First-principles data

Formula & Symmetry & System & Functional & Remark & Result & observed \\
\hline
Ti₁₀Ga₆N & P3̄1m & bismuth on the titanium site (site 2 of 3), 1 in 20 & BEEF-vdW & doubtful: it includes the strain energy of another functional's geometry & substitutional energy 2.1 eV & - \\
Ti5SiCN3 & Imm2 & - & r2SCAN meta-GGA & doubtful: the cell and its end members may not have kept one structure & enthalpy of mixing ΔH_mix from the Immm end members Ti₅C₂N₃ and Ti₅Si₂N₃ 178.7 meV/atom & - \\
Li₂O & Fm3̄m & molybdenum on the lithium site, 1 in 32 & r2SCAN meta-GGA & doubtful: two programs disagree under PBEsol & largest atomic spin magnetic moment 3.389 Bohr magnetons & - \\
Bi₄S₅Se & C2/m & (0 1 0) surface, 6.1 Å film & HSE12s & - & calculated band gap 1.2 eV & - \\
Te₂As₂Se & R3̄m & sheet, 3 layers & PBEsol+D3(BJ) & - & ionization potential 4.8 eV & - \\
RhAsTe & - & (001) film, about 12 Å thick & DFT-LDA & doubtful: the gap is so narrow that the bands may be crossed or inverted & calculated direct band gap 0.168 eV & - \\
Hf3SnSe8 & P2/m & - & HISS & - & calculated band gap 0.8 eV & - \\
Be2SnGeP4 & I-4 & - & r2SCAN meta-GGA & - & V/N 19 A^3/atom & - \\
Sr4ZnIn & - & (110) film, about 8 Å thick, with Cd for the outermost In & rMS-RPBEl & - & work function Φ 2.6 eV & - \\
ullmannite-type IrSbSe & P213 & Fe substituting for Ir, 1 in 8 & HSE06 hybrid DFT & - & substitutional energy 1.9 eV & - \\
Rb₂TeO₂F₄ & I4/m & strontium on the rubidium site, 1 in 8 & HSE06 hybrid DFT & - & calculated widest gap in the density of states around E_F 4.741 eV; calculated energy separation between the highest filled and lowest empty states 0.000 eV & - \\
Cr3CAs & Cmcm & (110) surface, 5.6 Å film & PBEsol+DMFT & not the ground state & largest local d moment surviving at long times in the paramagnet 3.917 Bohr magnetons; largest unscreened (instantaneous) d-shell local moment 4.073 Bohr magnetons & - \\
MgZn₅SSe₅ & Pm & neutral selenium vacancy (site 2 of 5), 24-atom cell, from the pure elements & HSE06 hybrid DFT & doubtful: it includes the strain energy of another functional's geometry & E_f 3.9 eV & - \\
Cs₂HgF₄ & I4/mmm & rubidium on the cesium site, 25% Rb & HSE06 hybrid DFT & - & calculated widest gap in the density of states around E_F 3.762 eV; calculated energy separation between the highest filled and lowest empty states 3.762 eV & - \\
PbSnS₂ & P3̄m1 & (101̄0) surface, 8.3 Å film & DFT (PBEsol) & doubtful: the cells may differ in a second way, such as a distortion that only some of them made, so their differences needn't come from the stated change & ionization potential 4.4 eV & - \\
SrYSe₂F & P4/nmm & (1 0 0) surface, 8.1 Å film & DFT (PBEsol) & - & electron affinity 3.8 eV & - \\
HfS₃ & P2₁/m & ruthenium on the hafnium site, 1 in 8 & HISS+SOC & - & calculated widest gap in the density of states around E_F 2.564 eV; calculated energy separation between the highest filled and lowest empty states 2.564 eV & undoped HfS3 (ZrSe3 type, P21/m): optical gap = 1.95 eV (diffuse reflectance spectroscopy) \\
Ir2PtNiAl4 & P4mm & (110) surface, 6.2 Å film & r²SCAN+rVV10 & - & surface energy σ 2.1 J m⁻² & - \\
delafossite ScCuO₂ & R3̄m & (112̄0) surface, 9.6 Å film & r²SCAN+D3(BJ)-ATM & - & ionization potential 4.3 eV & - \\
Ta₄InC₂As & P6̄m2 & - & r²SCAN+SOC & - & average DOS within approximately ±0.4 eV of the Fermi level 0.362 states/eV per atom & - \\
Cu2SnS3 & Imm2 & (010) surface, 5.7 Å film & r2SCAN meta-GGA & - & surface energy σ 0.4 J m⁻² & - \\
Ti2ZnGe3 & Amm2 & (010) surface, 9.1 Å film & DFT-LDA & - & work function Φ 4.6 eV & - \\
TaNbW2 & Fm-3m & - & HISS & - & average DOS within approximately ±0.2 eV of the Fermi level 0.668 states/eV per atom; mean Fermi velocity ⟨v_F⟩ 7.335 10⁵ m/s & - \\
Hf₃S₂Se₂Te₂ & C2 & - & mBEEF & doubtful: it includes the strain energy of another functional's geometry & formation energy -1.3 eV per atom & - \\
BiSbV₂O₈ & Pnc2 & - & HSE06 hybrid DFT & - & formation energy -2.0 eV per atom & - \\
AgSbS₂ & P1̄ & neutral antimony vacancy, 32-atom cell, from the pure elements & DFT (PBEsol) & - & E_f 1.9 eV & - \\
Zn₇Al & I4/mmm & (1 0 0) surface, 5.8 Å film & r²SCAN+D3(BJ) & - & work function Φ 4.4 eV & - \\
MnCoO₄ & C2/m & - & HISS & - & net spin moment 0.7 μB/atom & - \\
Y4ZnSe3 & Pm-3m & neutral Zn vacancy, 32-atom cell, from the pure elements & PET-OMat-S (machine-learned potential) & - & E_f 0.9 eV & - \\
PdAu3 & Pmm2 & neutral O interstitial, 32-atom cell, Au-rich & HSE06 hybrid DFT & doubtful: it includes the strain energy of another functional's geometry & E_f 2.2 eV & - \\
MgCd₃Te₄ & Pm & neutral magnesium vacancy, 32-atom cell & HSE06 hybrid DFT & doubtful: a missing or small moment may come from starting with too little spin, or none & calculated widest gap in the density of states around E_F 1.790 eV & - \\
IrWO₄ & I4₁md & - & r2SCAN meta-GGA & doubtful: the cell and its end members may not have kept one structure & enthalpy of mixing ΔH_mix from the P42/mnm end members IrO₂ and WO₂ -13.33 meV/atom & - \\